{"formula": "Sr2Ti2O5", "sg": "P4/mmm", "xc": "PBEsol", "density of electronic states g(E) within roughly 0.4 eV on either side of the Fermi level [states/eV per atom]": 0.356}
{"formula": "TiTaNbMo6", "sg": "P312", "xc": "LDA", "density of electronic states g(E) within roughly 0.4 eV on either side of the Fermi level [states/eV per atom]": 0.721}
{"formula": "TaNi6Cu5", "sg": "P2/m", "case": "neutral copper vacancy defect (v_Cu) (next to 3 Cu, 8 Ni and 1 Ta), 24-atom simulation cell", "xc": "r2SCAN", "density of electronic states g(E) within roughly 0.4 eV on either side of the Fermi level [states/eV per atom]": 0.708}
{"formula": "Sr2Pt3AgAl4", "sg": "P-4m2", "case": "substitutional calcium impurity at the strontium site (Ca_Sr), 1 of 8 replaced", "xc": "r2SCAN", "density of electronic states g(E) within roughly 0.4 eV on either side of the Fermi level [states/eV per atom]": 0.501}
{"formula": "In3NPSb", "sg": "Cm", "case": "neutral antimony vacancy defect (v_Sb) (site 1 of 2), 36-atom simulation cell", "xc": "LDA", "density of electronic states g(E) within roughly 0.4 eV on either side of the Fermi level [states/eV per atom]": 0.128}
{"formula": "LiRaAgAs2", "sg": "I-4m2", "xc": "HSE06", "remark": "doubtful: the average over energy may be far from the value at the Fermi level itself, and can even change the other way", "density of electronic states g(E) within roughly 0.4 eV on either side of the Fermi level [states/eV per atom]": 0.089}
{"formula": "SrIr2O6", "sg": "P-31m", "case": "substitutional platinum impurity at the iridium site (Pt_Ir), 1 of 6 replaced", "xc": "LDA", "density of electronic states g(E) within roughly 0.4 eV on either side of the Fermi level [states/eV per atom]": 0.718, "spin polarization near the Fermi level [%]": -0.86, "total magnetization of the cell [μ_B]": 3.43, "highest spin moment of any atom [μ_B]": 0.457}
{"formula": "ZrTa2", "sg": "P63/mmc", "case": "Ti substituting for Ta (6-fold site), 1 in 24", "xc": "r2SCAN", "density of electronic states g(E) within roughly 0.4 eV on either side of the Fermi level [states/eV per atom]": 1.475}
{"formula": "Cu3SbSe4", "sg": "I-42m", "case": "substitutional molybdenum impurity at the copper site (Mo_Cu) (site 1 of 2), 16.7% Mo-doped", "xc": "PBEsol", "density of electronic states g(E) within roughly 0.4 eV on either side of the Fermi level [states/eV per atom]": 0.348, "spin polarization near the Fermi level [%]": 8.47, "total magnetization of the cell [μ_B]": 0.640, "highest spin moment of any atom [μ_B]": 0.401}
{"formula": "SrLaIr4Ge4", "sg": "P4/mmm", "xc": "HSE06", "density of electronic states g(E) within roughly 0.4 eV on either side of the Fermi level [states/eV per atom]": 0.297}
{"formula": "dichromium boride", "sg": "I4/mcm", "xc": "r2SCAN+rVV10", "density of electronic states g(E) within roughly 0.4 eV on either side of the Fermi level [states/eV per atom]": 0.742}
{"formula": "Ba3Sr2Sb3", "sg": "P6_3/mcm", "case": "substitutional yttrium impurity at the strontium site (Y_Sr), 1 of 12 replaced", "xc": "SOGGA11", "density of electronic states g(E) within roughly 0.4 eV on either side of the Fermi level [states/eV per atom]": 0.552}
{"formula": "Mg4Sc5Au", "sg": "P4/mmm", "case": "neutral Au vacancy, 40-atom cell", "xc": "BLYP", "density of electronic states g(E) within roughly 0.4 eV on either side of the Fermi level [states/eV per atom]": 1.126}
{"formula": "MgScGa", "sg": "P31m", "xc": "r2SCAN", "density of electronic states g(E) within roughly 0.4 eV on either side of the Fermi level [states/eV per atom]": 0.364}
{"formula": "MoVSe4", "sg": "P-3m1", "case": "In substituting for V, 1 in 6", "xc": "rVV10", "density of electronic states g(E) within roughly 0.4 eV on either side of the Fermi level [states/eV per atom]": 0.348, "spin polarization near the Fermi level [%]": 7.21, "total magnetization of the cell [μ_B]": 4.28, "highest spin moment of any atom [μ_B]": 0.969}
{"formula": "Heusler ZrCo2Al", "xc": "vdW-DF-C09", "remark": "doubtful: the smearing may have much effect on the result", "density of electronic states g(E) within roughly 0.4 eV on either side of the Fermi level [states/eV per atom]": 0.718, "spin polarization near the Fermi level [%]": 14.91, "highest spin moment of any atom [μ_B]": 0.350}